compound & system & method & ΔS with respect to the free reactants at 298 K and 1 bar [J/(mol K)] & Hirshfeld charge of the first reactant fragment [e] \\
\hline
the reactant complex of the gas-phase reaction Ru(EtCp)(dmpd) + Si(OH)(NH2)3 → Ru(OSi(NH2)3)(EtCp) + Hdmpd & singlet; second reactant: a molecular model of a silanol on nitride; surface modeled: silicon nitride; Hdmpd: 2,4-dimethyl-1,3-pentadiene, dmpd: 2,4-dimethylpentadienyl & ωB97X-D3(BJ) & -189.6 & 0.05 \\